DFT results

Task: estimate the ωB97X-D3(BJ) result for the bimolecular oxidative-addition reaction between RuH2(PF3)3(g) and CH3OH(g) producing RuH3(CH3O)(PF3)3(g) (remark: a species has a lower, rearranged form; a species is a high-lying quintet, not what would really form).
Answer: Hirshfeld charge of the ruthenium atom in the product 0.30 e